the reaction RhCp(CO)2* → Rh(CO)2* + (Cp)* on Rh(100) by rev-vdW-DF2 (remark: this method missed its lab check; an adsorbate's ring lies on the surface, and has nearly left its metal) -> intrinsic activation energy of the surface step, from the adsorbed reactant 0.27 eV